Calculations on Ti3ZnAl (Cmcm) with DFT-LDA yield a density of electronic states g(E) within roughly 0.2 eV on either side of the Fermi level of 0.994 states/eV per atom.
With GGA-PBEsol, we obtain for HfAuCuIn (No. 216) a density of electronic states g(E) within roughly 0.2 eV on either side of the Fermi level of 0.330 states/eV per atom, a ⟨vF⟩ of 7.169 10⁵ m/s, a Hill shear modulus of 35.71 GPa, a Young's modulus (Voigt–Reuss–Hill average) of 98.90 GPa, an elastic modulus C11 of 161.7 GPa and an elastic modulus C12 of 133.5 GPa.
Calculations on a thin (110)-oriented layer of ScSbSe (~11 Å thick, indexed on the ordered crystal's axes) with DFT-LDA yield a density of electronic states g(E) within roughly 0.2 eV on either side of the Fermi level of 0.447 states/eV per atom.
Calculations on the Hf₂Pd₃Ag (110) surface (No. 99) (7.3 Å thick film) with HSE yield a density of electronic states g(E) within roughly 0.2 eV on either side of the Fermi level of 0.418 states/eV per atom.
Calculations on the Hf₂CuGe₂ (100) surface (No. 12) (8.9 Å thick film) with HSE yield a density of electronic states g(E) within roughly 0.2 eV on either side of the Fermi level of 0.449 states/eV per atom.
With r²SCAN, we obtain for Hf₃Au₅ (No. 123) a density of electronic states g(E) within roughly 0.2 eV on either side of the Fermi level of 0.489 states/eV per atom.
Calculations on the NbMoGe₄ (110) surface (No. 12) (9.3 Å thick film) with HSE03 yield a density of electronic states g(E) within roughly 0.2 eV on either side of the Fermi level of 0.471 states/eV per atom.
Calculations on the (11-20) surface of YAuSi (P63mc) (10.6 Å film) with optB88-vdW yield a density of electronic states g(E) within roughly 0.2 eV on either side of the Fermi level of 0.306 states/eV per atom.
With HISS+SOC, we obtain for a thin (101)-oriented layer of RhAu₄ (thickness ≈ 10 Å, indexed as {531} in the underlying cubic cell) (remark: doubtful) a density of electronic states g(E) within roughly 0.2 eV on either side of the Fermi level of 0.267 states/eV per atom.
With PBEsol+SOC, we obtain for the Ta₂MoCo₉ (0001) surface (No. 164) (6.2 Å thick film) a density of electronic states g(E) within roughly 0.2 eV on either side of the Fermi level of 1.249 states/eV per atom, a maximum site-projected spin moment of 0.881 μB and a largest orbital moment magnitude on any atom of 0.040 μB.
With r²SCAN, we obtain for CrMnAl (I4mm) a density of electronic states g(E) within roughly 0.2 eV on either side of the Fermi level of 0.500 states/eV per atom and a ⟨vF⟩ of 3.360 10⁵ m/s.
With r²SCAN, we obtain for the (010) surface of Hf2NbVN4 (Cm) (6.2 Å film) a density of electronic states g(E) within roughly 0.2 eV on either side of the Fermi level of 0.379 states/eV per atom.
Calculations on the (0001) surface of 9R Li (R-3m) (14.9 Å film) with r2SCAN+D4 yield a density of electronic states g(E) within roughly 0.2 eV on either side of the Fermi level of 0.492 states/eV per atom.
Calculations on Bi (No. 194) with PBEsol+D3(BJ) (remark: doubtful: the k-mesh, or the interpolation on it, may be too coarse) yield a density of electronic states g(E) within roughly 0.2 eV on either side of the Fermi level of 0.406 states/eV per atom and a ⟨vF⟩ of 2.906 10⁵ m/s.
With HSE, we obtain for the LaYbO₃ perovskite (100) surface (9.0 Å thick film) a density of electronic states g(E) within roughly 0.2 eV on either side of the Fermi level of 0.592 states/eV per atom.
With rev-vdW-DF2, we obtain for the (110) surface of Pd5Ag4Zn (P4/mmm) (8.0 Å film) (remark: doubtful) a density of electronic states g(E) within roughly 0.2 eV on either side of the Fermi level of 0.402 states/eV per atom.
Calculations on TiV₆Mn₂ (No. 12) with DFT-LDA yield a density of electronic states g(E) within roughly 0.2 eV on either side of the Fermi level of 1.014 states/eV per atom.
With DFT-LDA, we obtain for AgInSe2 (R-3m) a density of electronic states g(E) within roughly 0.2 eV on either side of the Fermi level of 0.366 states/eV per atom and a ⟨vF⟩ of 4.284 10⁵ m/s.
Calculations on a thin (001)-oriented layer of NbNi₂ (~11 Å thick, indexed on the ordered crystal's axes, outermost Nb replaced by V) with HSE yield a density of electronic states g(E) within roughly 0.2 eV on either side of the Fermi level of 0.490 states/eV per atom.
Calculations on the (11-20) surface of CoCuSn4 (R-3m) (6.6 Å film) with r2SCAN+rVV10 yield a density of electronic states g(E) within roughly 0.2 eV on either side of the Fermi level of 0.729 states/eV per atom.
With rev-vdW-DF2, we obtain for the TiPd (110) surface (No. 123) (21.7 Å thick film) a density of electronic states g(E) within roughly 0.2 eV on either side of the Fermi level of 1.345 states/eV per atom.
Calculations on Zr₃Ti₂Ag (No. 123) with mTASK yield a density of electronic states g(E) within roughly 0.2 eV on either side of the Fermi level of 0.981 states/eV per atom.
With GGA-PBEsol, we obtain for the Mg₃Y₃CuZn₂ (101̄0) surface (No. 189) (6.4 Å thick film) a density of electronic states g(E) within roughly 0.2 eV on either side of the Fermi level of 1.200 states/eV per atom.
With HSE, we obtain for the MgPtPdAl (110) surface (No. 216) (13.1 Å thick film) a density of electronic states g(E) within roughly 0.2 eV on either side of the Fermi level of 0.349 states/eV per atom.